the reaction MoCl5* + AlH2* → MoCl4* + AlH2Cl* on Mo(110); optB88-vdW//rev-vdW-DF2 (remark: the same calculation in rev-vdW-DF2 missed its lab check; only an estimate, as no saddle converged); activation barrier from reactants adsorbed at infinite separation: 0.29 eV